Q: What does r2SCAN meta-GGA give for Ba2NiZr3F20 in P1?
A: The calculated energy gap is 2.2 eV.